{"formula": "Tb2Pd5Ge2", "sg": "P4/mmm, No. 123", "case": "(113)-oriented surface", "xc": "r²SCAN", "surface energy [J/m2]": 1.35}
{"formula": "MgZn2Te3", "sg": "Cc, No. 9", "xc": "vdW-DF3-opt2", "net spin moment [μ_B/atom]": 0.00}
{"formula": "NdAu2Sn", "sg": "P63/mmc", "xc": "r²SCAN", "Wulff shape elongation": 1, "Wulff shape flatness": 1.01, "weighted surface energy of the Wulff shape [J/m2]": 0.97, "formation energy at a particle size of 5 nm [eV/atom]": -0.581, "Wadell sphericity of the Wulff polyhedron": 0.96, "contribution of {0001} to the surface area of the equilibrium crystal shape (ECS) [%]": 2.8}
{"formula": "Ba3Ge5", "sg": "Cmcm, No. 63", "case": "(111)-oriented surface", "xc": "RPBE", "RPBE molecular adsorption energy of N2 [eV]": -0.20}
{"formula": "Hf3PdC", "sg": "Cmcm", "xc": "r²SCAN", "atomic volume [Å^3/atom]": 17.0}
{"formula": "NaSi", "sg": "C2/c, No. 15", "xc": "GW (G0W0 from r2SCAN)", "calculated band gap [eV]": 2.05}
{"formula": "CsYF4", "sg": "Cmcm, No. 63", "case": "(010)-oriented surface", "xc": "r²SCAN", "ionisation energy [eV]": 6.92}
{"formula": "Hg3Cd8RuTe12", "sg": "P1, No. 1", "xc": "HSE", "calculated band gap [eV]": 0.17}
{"formula": "Mg18Zn18OSe17S18", "sg": "P3m1, No. 156", "case": "(11-20)-oriented surface", "xc": "r²SCAN", "ionisation energy [eV]": 6.20}
{"formula": "Ba7La16Cu4CoPt4O40", "sg": "P1, No. 1", "xc": "r2SCAN+U, from the elastic constants", "polycrystalline P-wave velocity V_P [km/s]": 4.99, "transverse elastic wave velocity v_t of the polycrystalline material [km/s]": 2.60, "Debye temperature θ_D calculated from elastic constants [K]": 345}
{"formula": "KTlCO3", "sg": "C2/m, No. 12", "xc": "r2SCAN+rVV10", "incompressibility [GPa]": 24}
{"formula": "TiCoNi2", "sg": "Amm2", "xc": "r²SCAN", "Wulff shape elongation": 1.002, "Wulff shape flatness": 1.04, "weighted surface energy of the Wulff shape [J/m2]": 2.59, "formation energy at a particle size of 5 nm [eV/atom]": -0.114, "Wadell sphericity of the Wulff polyhedron": 0.96}
{"formula": "BaRu3Sn6", "sg": "Cmcm, No. 63", "xc": "r²SCAN", "incompressibility [GPa]": 73}
{"formula": "Cu2Al2Se3S", "sg": "C2, No. 5", "xc": "TASK", "calculated band gap [eV]": 2.49}
{"formula": "Co2PtNb4Se12", "sg": "C2/m, No. 12", "xc": "r2SCAN+rVV10", "rigidity modulus [GPa]": 19, "modulus of elasticity in tension [GPa]": 49}
{"formula": "AgZnAl2", "sg": "R-3m, No. 166", "case": "(10-11)-oriented surface", "xc": "r²SCAN", "surface energy [J/m2]": 0.84}